DFT results

reaction In(PH$_3$)⁺(g) → In⁺(g) + PH$_3$(g)
functional: ωB97M-V//ωB97X-D3(BJ)
remark: not checked against measurements
dissociation energy at 0 K: 0.61 eV

beta-trisilicon tetranitride (P6$_3$/m), point defect N$_{i}$, net spin 1 μB at charge -2 and 0 μB at charge -3, in a metastable form at charge -2
functional: HSE
remark: one charge is never the lowest (negative U); an unsure charge correction; such energies were too low in their lab check
vertical emission energy if radiative (electron capture at charge -2): 2.76 eV
vertical photoionization energy (hole release from charge -2): 3.01 eV

amorphous indium zinc oxide with an atomic In:Zn ratio of 1:1, O atom (of a hydroxyl; neighbours In at 2.15 Å (which has 6 O), In at 2.16 Å (5 O), In at 2.64 Å (6 O); H at 0.970 Å; 0.97 Å from the defect) at interstitial H (charge +1; as a hydroxyl; nearest metals In at 2.5 Å, In at 2.6 Å, In at 2.9 Å, In at 3.2 Å and Zn at 3.2 Å), 1 eV broadening, energy scale calibrated to ZnO's measured peak
functional: r²SCAN with a full core hole
remark: not checked against measurements; a learned potential made the glass; includes a lasting rearrangement of the glass
peak cross-section of the O K-edge absorption (1st of 2 peaks): 1.79 Mb
peak cross-section of the O K-edge absorption (2nd of 2 peaks): 0.71 Mb

SiO$_2$ film on Si$_3$N$_4$, Si atom (bonded to 4 N at 1.71 to 1.84 Å; 3.1 Å from the defect's centre; 6.9 Å into the amorphous Si3N4 from the interface) at an N vacancy (charge -2; spin moment 1 μB; 4.6 Å into the amorphous Si3N4 from the interface) in a stack
functional: HSE06 ΔSCF
remark: atoms' shifts narrowly missed their lab check; one small model of the interface; the mean of any spin-split line; atoms move off their sites; the frozen core made Si's shifts 12% too large in test molecules
core-level Si 2p binding-energy shift (relative to the mean line inside the amorphous Si3N4 without the defect): -0.77 eV

IrSi (iridium monosilicide) (Pnma), free-standing (100) nanofilm (thickness 1.11 nm), 12 atomic layers, both faces Si-terminated and cut 1.00 Å above the next Ir layer, 300 K, current along [001]
functional: r²SCAN
remark: not checked against measurements
ballistic conductance per width (Fermi level shifted by -0.2 eV): 6.87 G₀/nm
ballistic conductance per width (Fermi level shifted by -0.1 eV): 7.08 G₀/nm
ballistic conductance per width (Fermi level shifted by +0.1 eV): 7.72 G₀/nm
ballistic conductance per width (Fermi level shifted by +0.2 eV): 8.22 G₀/nm

monoclinic HfO2(001) on amorphous SiO2, Si atom (bonded to 4 O at 1.60 to 1.65 Å; 3.5 Å from the defect's centre; 4.3 Å into the amorphous SiO2 from the interface) at interstitial H (charge +1; 6.7 Å into the amorphous SiO2 from the interface) in a stack
functional: r²SCAN ΔSCF on HSE06 geometries
remark: atoms' shifts narrowly missed their lab check; one small model of the interface; the frozen core made Si's shifts 12% too large in test molecules
core-level Si 2p binding-energy shift (relative to the same atom without the defect): 0.81 eV

polar orthorhombic zirconium oxide, point defect Sb$_{Zr}$
functional: G₀W₀@r²SCAN + r²SCAN relaxation energies
remark: the host's gap may be too narrow; not converged with the cell's size; not checked against measurements
transition level above valence band (+1/-1): 3.21 eV

hydroxylated α-cristobalite SiO$_2$(101) with 4.9 single silanols per nm², reaction La-O-H* + Hf(NMe2)4 → La-O-Hf(NMe2)3* + HNMe2 (next cycle's ligand exchange; following O-H* + LaCp3 → O-La(C5H5)2* + CpH and then O-La(C5H5)2* + H2O → O-La(C5H5)(OH)* + CpH and then O-La(C5H5)(OH)* + H2O → O-La(OH)2* + CpH; the grafted La is bonded to two O and two OH of the surface), 1.63 nm² cell
functional: rev-vdW-DF2//r²SCAN+rVV10
remark: not checked against measurements; other bonds change too
adsorption energy before reaction (negative if bound): -2.32 eV

I atom loss from gaseous HfCl$_3$I to form HfCl$_3$
functional: ωB97M-V//ωB97X-D3(BJ)
remark: not checked against measurements
bond dissociation energy at 0 K: 3.59 eV

elementary step SiFI2* → SiI2* + F* on the Si-terminated (011) surface of MnP-type RhSi (axes b < a < c)
functional: rev-vdW-DF2
remark: not checked against measurements
reaction energy (each species adsorbed separately): -0.51 eV

a-Al$_2$O$_3$ (7.2 OH/nm²), hexanethiol adsorbed, 1.11 nm² cell
functional: ωB97M-V//r²SCAN+rVV10
remark: not checked against measurements; crowded by its periodic images; one patch of a glass that a learned potential made; the slab has a lower form
molecular adsorption energy (negative if bound): -1.23 eV

lone iridium adatom at a B step on Ir(111) whose edge has magnesium in every second site
functional: r²SCAN+rVV10
remark: this method missed its lab check on barriers; the adatom is metastable, as it's lower once it enters or rearranges the surface; the added element's arrangement is assumed
hopping barrier on the upper terrace: 0.430 eV
hopping barrier along the step's foot: 0.743 eV
barrier for descending the step by a hop, from its upper edge: 1.237 eV
Ehrlich-Schwoebel barrier by a hop (descent saddle less terrace saddle): 0.520 eV